MACE-MPA-0 (machine-learned potential) gives orthorhombic TaNbNiAl₅ intermetallic [Pmm2, no. 25] a lowest zone-center optical phonon frequency (negative if imaginary) of 109.2 cm^-1.